transition-state theory on optB88-vdW//r2SCAN+rVV10 (no better than guessing on published processes) run on bare Ru(0001) as against amorphous SiO2 with 4.1 × 10¹⁴ OH/cm², initial uptake of bis(acetylacetonato)dicarbonylruthenium after the inhibitor aniline (100 Pa; a full layer wherever it stays), precursor pressure of 10 Pa (remark: r2SCAN+rVV10 missed its lab check on sticking probabilities; first steps on ideal surfaces, not a film's selectivity; one patch of a glass that a learned potential made; the limits are for a further step that takes 1 s or no time; the slab has a lower form; this approach missed its lab check on selectivity; uptake on Ru(0001) may be too high; uptake on SiO2 is rough) finished: lower limit of log10 of the uptake rate on Ru(0001) over that on SiO2 (150 °C) = 0.0, lower limit of log10 of the uptake rate on Ru(0001) over that on SiO2 (350 °C) = 6.7, upper limit of log10 of the uptake rate on Ru(0001) over that on SiO2 (150 °C) = 7.6, upper limit of log10 of the uptake rate on Ru(0001) over that on SiO2 (350 °C) = 8.8